First-principles data

DFT-PBEsol predicts that Sn2Cu3Ag3 (Pmm2) has a lattice constant a of 4.514 Å, a lattice constant b of 5.760 Å, a lattice constant c of 4.962 Å, a density of 9.673 g/cm³ and a mean distance to the nearest neighbour of 2.751 Å. PET-OMat-S (machine-learned potential) predicts that ordered Hf0.5Ti0.5O2 (Pmn21) (P = 10 GPa) has a volume of 11 Å³ per atom. DFT (r2SCAN) predicts that BiLi5O (F-43m) has a calculated band gap of 0.6 eV. DFT (LDA) gives wurtzite copper monoiodide (P63mc) a formation energy of -0.3 eV per atom. As measured, CuI (marshite, F-43m) has a formation enthalpy of -67.8 kJ/mol (298 K). DFT (r2SCAN) predicts that KGe2Br5 (I4/mcm) has a volume of 31 Å³ per atom. PET-OMat-S (machine-learned potential) gives AlCuNI (R3m) a volume of 19 Å³ per atom. DFT-PBEsol gives LaN3O6 (R3m) a mean electron effective mass of 3.12 electron masses. GFN1-xTB (tight binding) gives GaInPAs (P3m1) (-1.2% equibiaxial strain in (0001)) a volume of 24 Å³ per atom.